Simulation summary

LDA gives N substituting for B (site 1 of 2) in YSc3B8 (space group P6/mmm) (1 in 16) an electronic density of states near the Fermi level (within about 0.4 eV) of 0.290 states/eV per atom.
r²SCAN predicts that Hf3ZrC2N2 (space group Pmm2) has an electronic density of states near the Fermi level (within about 0.4 eV) of 0.195 states/eV per atom.
GGA-PBEsol gives F replacing H (FH) (14-fold site) in tetragonal La<sub>2</sub>H<sub>5</sub> (space group I4<sub>1</sub>/amd) (10% F substitution) an electronic density of states near the Fermi level (within about 0.4 eV) of 0.174 states/eV per atom.
GFN1-xTB (tight binding) gives hexagonal Si<sub>5</sub>C (space group P-6m2) an electronic density of states near the Fermi level (within about 0.4 eV) of 0.136 states/eV per atom.
r²SCAN predicts that Cr substituting for Mo (site 1 of 2) in MoN (space group P63/mmc) (1 in 16) (remark: doubtful) has an electronic density of states near the Fermi level (within about 0.4 eV) of 0.436 states/eV per atom.
r²SCAN gives a neutral Li interstitial in WVS4 (space group P-6m2) (24-atom cell) (remark: doubtful: the cells may differ in a second way, such as a distortion that only some of them made, so their differences needn't come from the stated change) an electronic density of states near the Fermi level (within about 0.4 eV) of 0.185 states/eV per atom.
GGA-PBEsol predicts that monoclinic Nb<sub>3</sub>S<sub>2</sub>O<sub>2</sub> (space group Pm) has an electronic density of states near the Fermi level (within about 0.4 eV) of 0.415 states/eV per atom.
r²SCAN predicts that orthorhombic Ru<sub>2</sub>TiGeO<sub>8</sub> (space group Immm) has an electronic density of states near the Fermi level (within about 0.4 eV) of 0.233 states/eV per atom, a near-E<sub>F</sub> spin polarization of -68.08 % and a largest on-site spin moment of 1.460 μB.
optB88-vdW predicts that TiPtSe4 (space group P-3m1) has an electronic density of states near the Fermi level (within about 0.4 eV) of 0.300 states/eV per atom, a Hill shear modulus of 24.28 GPa, an aggregate Young's modulus Y (VRH) of 60.90 GPa, an elastic stiffness c11 of 126.3 GPa, an elastic stiffness c12 of 37.82 GPa and an elastic stiffness c13 of 21.41 GPa.
GGA-PBEsol gives the (100) surface of PtPdGe2 (space group Pmn21) (5.5 Å film) an electronic density of states near the Fermi level (within about 0.4 eV) of 0.483 states/eV per atom.
GGA-PBEsol gives orthorhombic Al<sub>3</sub>Cu<sub>2</sub> (space group Immm) an electronic density of states near the Fermi level (within about 0.4 eV) of 0.353 states/eV per atom.
LDA gives a neutral Se vacancy (VSe) (6-fold site) in trigonal Bi<sub>2</sub>Se (space group P-3m1) (calculated in a cell of 36 atoms) (remark: doubtful) an electronic density of states near the Fermi level (within about 0.4 eV) of 0.433 states/eV per atom.
GGA-PBE gives Mo replacing Nb (MoNb) (site 2 of 3) in rhombohedral Nb<sub>3</sub>TaC<sub>3</sub> (space group R3m) ((0001) biaxial strain ε<sub>∥</sub> = +1.5% (ordered-cell indexing), 1 of 12 sublattice sites) an electronic density of states near the Fermi level (within about 0.4 eV) of 0.384 states/eV per atom.
GGA-PBE gives orthorhombic Ni<sub>2</sub>Hf<sub>3</sub>Si<sub>3</sub> (space group Cmcm) an electronic density of states near the Fermi level (within about 0.4 eV) of 0.483 states/eV per atom.
AM05 predicts that Sn replacing Mo (SnMo) in hexagonal RuMoN<sub>2</sub> (space group P6<sub>3</sub>/mmc) (12.5% Sn substitution) has an electronic density of states near the Fermi level (within about 0.4 eV) of 0.748 states/eV per atom.
MS2 gives CuPt-ordered Ga<sub>2</sub>AsSb (remark: doubtful) an electronic density of states near the Fermi level (within about 0.4 eV) of 0.035 states/eV per atom.